[rev-vdW-DF2] AlS [R-3m, #166]: average volume per atom = 22.0 Å³/atom
[DFT (r2SCAN)] Zn2Ge2P2SbAs [P1, #1], +2.4% biaxial strain in the (001) plane: average volume per atom = 23.0 Å³/atom